Calculated properties

crystal & functional & remark & result & measured \\
\hline
F-43m NiMnSb(100) on F-43m BP(110) & r²SCAN+rVV10 & - & closest atomic contact across the interface 1.95 angstrom; interface dipole potential step ΔV -1.65 eV & - \\
Tm contact on GaAs(001) & r²SCAN with HSE06 band edges & this method failed a lab check: a barrier's change between two contacts on one III–V crystal; this method failed a lab check: a barrier's change between two nitrides or other such compounds on Si or Ge; 4f levels left out & barrier height ΦBn 0.06 eV; barrier height ΦBp 1.17 eV & Tm on GaAs: Schottky barrier for electrons = 0.72 eV (film, 1e+16 carriers per cm³, MOCVD-grown GaAs, metal deposited in UHV, I-V) \\
MgTe₀.₆₈₇₅S₀.₃₁₂₅/Hg₀.₅Zn₀.₂₅Mg₀.₂₅Se interface, strained to GaSb (001) & HSE06 + spin-orbit coupling & - & conduction-band edge of the second layer above that of the first layer -1.768 eV; valence-band edge of the first layer above that of the second layer 0.058 eV; computed bandgap of the first layer 2.700 eV; computed bandgap of the second layer 0.990 eV & - \\
largely disordered Os3Tl on amorphous HfO2 & r²SCAN & a learned potential made the glass & metal work function after separation from the dielectric 4.464 eV; unrelaxed work of separation 1.335 J/m2 & - \\
cubic AlAs(110) grown on cubic InSb(110) & r²SCAN+rVV10 with HSE06 band edges & - & valence-band edge of the film above that of the substrate -0.95 eV; conduction-band edge of the film above that of the substrate 0.94 eV & - \\
trigonal HfS₂(0001) grown on tetragonal RbAlF₄(100) & r²SCAN+rVV10 with HSE06 band edges & - & valence-band edge of the film above that of the substrate 2.94 eV; conduction-band edge of the film above that of the substrate -4.88 eV & - \\
interface between crystalline V₃Al and a-ZrO₂, with 7 O/nm² at the interface & r²SCAN with HSE06 band edges & a learned potential made the glass; doubtful & barrier height ΦBp 3.958 eV & - \\
Dy on GaN(10-10) & r²SCAN with HSE06 band edges & this method failed its lab check; 4f levels left out & barrier height ΦBn 0.61 eV; barrier height ΦBp 2.54 eV & - \\
ScCu2Ga on β-Ga2O3(-201) & r²SCAN & - & γ_int -1.70 J/m2 & - \\
monolayer InSe on Ni(100) & r²SCAN+rVV10 & the sheet didn't stay whole & unrelaxed work of separation W_sep 1.836 J/m2; interface distance d 1.985 angstrom; WF of the contact 5.044 eV; change in E_vac after adding the 2D layer -0.477 eV & - \\
P63/mmc Re(10-10) on P-1 HfZrO4(110) [baddeleyite (110)] & r²SCAN+rVV10 & this method failed a lab check: work of separation & ideal work of separation 2.03 J/m2 & - \\
Al0.125Ga0.875As/Ge on Ge(110) & HSE06 + spin-orbit coupling & this method failed a lab check: barrier for electrons & conduction-band edge of the second layer above that of the first layer -0.051 eV & - \\